[r²SCAN] Ca4Pd3PtZn2 (C2): mean Pt-site bond distance (CN = 10) = 2.909 Å
[HSE06] ScPd5Al4 (P4/mmm): E_f = -1.05 eV atom⁻¹
[r²SCAN] TiWPt2Al4 (Pmm2), (001) biaxial strain, ε∥ = -3%, ε⊥ = 0: DOS within ~0.2 eV of EF = 0.442 states/eV per atom, energy relative to the unstrained structure = 37.58 meV per atom, average in-plane normal stress (+ tensile, − compressive) = -14.18 GPa
[LDA] W4SeTe7 (Pm), uniaxial [100] strain of +2.4%, laterally clamped: directional harmonic mean hole mass ⟨1/mh*⟩⁻¹ = 1.167 m_0
[PBEsol] Ta3FeCo7Sn (R3m), 3 GPa: volume = 12.3 A^3/atom
[PBEsol] Mg3Cd2HgTe6 (Cm), uniaxial [100] strain of +3%: volume = 34.2 A^3/atom
[PBEsol] BaPdSb (P63/mmc): volume = 29.0 A^3/atom
[HSE06] CaGeTe2 (P4/mmm): bulk modulus K = 45 GPa